Simulation summary

monoclinic ordered AuGaS0.5Se1.5 (C2) by hybrid DFT (HSE06) -> calculated band gap E_g 1.37 eV
tetragonal ordered BeSe0.5Te0.5 (I-42d), +1.5% biaxial strain in the (100) plane by MACE-MPA-0+D3(BJ) (machine-learned potential) -> volume 19.8 Å³ per atom
trigonal Cu2ZrAs2 (P-3m1) by DFT-PBEsol -> elastic stiffness c33 189.9 GPa, elastic stiffness c44 18.40 GPa, Poisson's ratio from the Hill-averaged bulk and shear moduli 0.369, longitudinal wave speed c_L in a polycrystal 4.860 km/s, v_t (polycrystal) 2.216 km/s, Θ_D (elastic) 291.1 K
orthorhombic In3SbS2 (Immm), at 0.5 GPa by DFT (r2SCAN) -> near-Fermi-level density of states (DOS, window half-width ≈ 0.2 eV) 0.239 states/eV per atom
trigonal ScHf3C2S2 (P3m1) by DFT (r2SCAN) -> phonon-limited basal-plane resistivity at room temperature 26.04 μΩ-cm, c-axis ρ_e-ph at room temperature 96.48 μΩ-cm, EPC constant λ 0.369, electron MFP at room temperature 6.360 nm
AgBr3 (R-3m) by DFT-PBEsol (remark: doubtful: the gap is so narrow that the bands may be crossed or inverted) -> calculated minimum vertical band gap 0.051 eV
tetragonal ordered Ca0.5Sr1.5Zn (P4mm) by hybrid DFT (HSE06) -> near-Fermi-level density of states (DOS, window half-width ≈ 0.2 eV) 0.817 states/eV per atom
cubic Mg3NF3 (Pm-3m) by hybrid DFT (HSE06) -> calculated minimum vertical band gap 5.303 eV
tetragonal La2NiPd (P4/mmm) by HSE12s (remark: doubtful) -> average v_F 5.425 10⁵ m/s
RbKLi2Te2 (P4mm) by DFT-PBEsol -> formation energy per atom -1.06 eV per atom
orthorhombic LaInSe2 (Pmn21) by DFT-PBEsol -> mass per unit volume 6.614 g cm⁻³, average nearest-neighbor distance 2.839 Å, cell parameter a 4.407 Å, unit-cell edge length b 7.846 Å, length of lattice vector c 5.978 Å, mean first-shell distance ⟨R⟩ for the In site 2.645 Å
tetragonal Li2TlGaTe4 (I-4), +2% uniaxial strain along [001], other dimensions held by DFT-PBEsol (remark: doubtful) -> static dielectric constant κ 12.9
orthorhombic CoNiB2 (Amm2), at 12 GPa by PET-OMat-S (machine-learned potential) -> volume 7.6 Å³ per atom
La2AlInO6 (R-3) by DFT-PBEsol -> volume 12.3 Å³ per atom
trigonal MgCd2S2Te (P3m1), at 1.5 GPa by hybrid DFT (HSE06) (remark: without LO-TO splitting) -> highest optical phonon frequency at Γ 313 1/cm
cubic WMo2Cr (F-43m), -0.75% biaxial strain in the (001) plane by DFT (r2SCAN) -> lowest zone-centre optic mode frequency (negative when imaginary) 185.9 1/cm
tetragonal CdSn3Se4 (P4/mmm), +1.5% shear strain between [100] and [001] by DFT-PBEsol -> lowest zone-centre optic mode frequency (negative when imaginary) 21.64 1/cm
orthorhombic calcium dioxide (Cmcm) by hybrid DFT (HSE06) -> calculated band gap E_g 4.37 eV
orthorhombic Rb2CuAuC4 (Pmmm), at 0.5 GPa by DFT-PBEsol -> volume 24.5 Å³ per atom
Na8Se3O (Pm-3m) by DFT (r2SCAN) -> mass per unit volume 2.673 g cm⁻³, average nearest-neighbor distance 2.672 Å, cell parameter a 6.474 Å, mean separation ⟨d⟩ between selenium and its 8 closest neighbors 2.876 Å, mean separation ⟨d⟩ between oxygen and its 8 closest neighbors 2.604 Å
tetragonal MgZr2Sn (P4/mmm) by optB86b-vdW -> near-Fermi-level density of states (DOS, window half-width ≈ 0.2 eV) 0.810 states/eV per atom, average v_F 4.132 10⁵ m/s
tetragonal MoRh6Sn (P4/mmm) by DFT (r2SCAN) -> room-temperature resistivity 17.1 μΩ-cm
trigonal ordered Cd0.5Hg0.5Te (P3m1) by hybrid DFT (HSE06) -> calculated minimum vertical band gap 0.578 eV
trigonal ordered Ba0.5Sr0.5AgSb (P-3m1) by TASK -> hole eff. mass (directional harmonic avg.) 0.110 m_e